Computed values

Task: estimate the HSE06 result for a neutral Ir-on-Si antisite (next to 3 Ir) in Ca3Ir2Si4 (C2/m) (27-atom cell, from the pure elements) (remark: doubtful: it includes the strain energy of another functional's geometry).
Answer: formation energy 2.1 eV